At the ωB97M-V//r2SCAN+rVV10 level, NEtMe2 adsorbed on α-cristobalite SiO2(101) with 4.9 single silanols per nm² (coverage 0.61 per nm², intact) (remark: the same calculation in r2SCAN+rVV10 missed its lab check) shows an adsorption energy (negative if bound) of -0.89 eV.